crystal  space group  system  method  remark  work function [eV]
ScSbSeTe2  -  Bi atom occupying a Se lattice site in a sheet, 1-in-4 replacement  HSE06 hybrid DFT  doubtful  5.35
ordered Hf0.5Zr0.5SnSe4  -  nanosheet  DFT (PBEsol)  doubtful  5.83
TiPdSi (010) surface  Pnma  7.5 Å thick film  r2SCAN+D3(BJ)  -  4.48
Hf2ZnSi (110) surface  P21/m  8.9 Å thick film  BEEF-vdW  -  4.20